Calculated properties

Within TPSS, PdO (palladium oxide) (No. 225) (remark: doubtful: it includes the strain energy of another functional's geometry) is found to have an energy relative to the P42/mmc phase of 422.9 meV per atom.